DFT results

At the SevenNet-0 (machine-learned potential) level, In3Ni2Ti3 (#189) (remark: without LO-TO splitting) shows a highest phonon wavenumber at q = 0 (without LO–TO splitting) of 213 cm^-1.